Computed values

monoclinic gallium sesquioxide, Sr<sub>Ga</sub> center, 6-coordinate Ga site, mean Ga–O bond length 2.00 Å, spin-only moments 1 μB (charge +2) and 2 μB (charge +1) by HISS (remark: the same atoms are lower as another defect; the spin is unsure; may be a broken-symmetry spin state; the host also self-traps holes; such barriers missed their lab check, and real ones can be far lower) → classical thermal barrier for hole capture from the 1D configuration-coordinate model, starting charge state +1 0.07 eV, Marcus activation energy for hole capture by the defect in charge state +1 0.08 eV
zinc-blende InP in F-43m, Ru on In's site, net spin 1 μB at charge 0 and 2 μB at charge -1 by DD-r2SCAN (remark: such barriers missed their lab check, and real ones can be far lower) → classical barrier for electron capture at charge state 0 (configuration-coordinate diagram) 0.00 eV, nonradiative electron capture barrier in the Marcus approximation, charge state 0 before capture 0.00 eV, Marcus activation energy for hole capture by the defect in charge state -1 1.74 eV
InGaZnO4 in P2/m, Si on Ga's site next to a vacancy of Ga, with its cations ordered, net spin 1 μB at charge -1 and 0 μB at charge -2, in a metastable form at charge -1 by HISS (remark: one charge is never the lowest (negative U); such barriers missed their lab check, and real ones can be far lower) → classical barrier for electron capture at charge state -1 (configuration-coordinate diagram) 0.09 eV, nonradiative electron capture barrier in the Marcus approximation, charge state -1 before capture 0.14 eV, Marcus activation energy for hole capture by the defect in charge state -2 0.07 eV
anatase TiO2 in I41/amd, N on O's site, net spin 1 μB at charge +4 and 2 μB at charge +3, in a metastable form at charge +4 by HISS (remark: it has rearranged away from the named sites; one charge is never the lowest (negative U); the carrier changes its orbital on the way; one vibration describes it poorly; from an extrapolated curve; such barriers missed their lab check, and real ones can be far lower) → classical barrier for electron capture at charge state +4 (configuration-coordinate diagram) 0.95 eV, nonradiative electron capture barrier in the Marcus approximation, charge state +4 before capture 0.27 eV